single adatom of Cr at a step of type A (square microfacet) on Pd(111)
functional: r2SCAN+rVV10
remark: the slab's magnetism may be an artefact
E(step foot) − E(terrace): -0.874 eV

single Nb atom adsorbed at a close-packed step of Ag(100)
functional: RPBE
remark: the adatom is metastable, as it's lower once it enters or rearranges the surface
E(step foot) − E(terrace): -0.429 eV